First-principles data

Within r2SCAN+D3(BJ)-ATM, TiBC (space group P63/mmc) (on the lattice of ScBC) is found to have a ρ<sub>0λ</sub> along c of 5.867 10⁻¹⁶ Ω m².

the francium zinc arsenide Fr<sub>4</sub>ZnAs<sub>2</sub> (space group #166) was studied in PBEsol (remark: without LO-TO splitting), where its top zone-centre optical mode equals 317 cm-1.

Within LDA, In<sub>2</sub>Al<sub>2</sub>N<sub>3</sub>As (space group #8) is found to have an atomic volume of 15.3 Å³/atom.

Within r²SCAN, the silver gold tin oxide AgAuSnO<sub>2</sub> (space group #15) is found to have a highest zone-center phonon frequency of the computed cell of 560.2 cm-1.

Within rSCAN, RuIrCu intermetallic (space group #129) is found to have an electronic density of states near the Fermi level (within about 0.2 eV) of 0.731 states/eV per atom.

the cobalt germanide Co<sub>3</sub>Ge (space group #221) was studied in PBEsol, where its electronic density of states near the Fermi level (within about 0.4 eV) equals 1.575 states/eV per atom, its degree of spin polarisation around E<sub>F</sub> equals -52.28 % and its maximum site-projected spin moment equals 0.898 μB.

the calcium iron oxide Ca<sub>3</sub>Fe<sub>2</sub>O<sub>5</sub> (space group #71) was studied in rVV10 (remark: doubtful: it includes the strain energy of another functional's geometry), where its formation energy from the elements equals -2.42 eV per atom.

Within rev-vdW-DF2, enargite (Cu<sub>3</sub>AsS<sub>4</sub>) (+1% biaxial strain in the (100) plane) is found to have an electronic density of states near the Fermi level (within about 0.4 eV) of 0.214 states/eV per atom.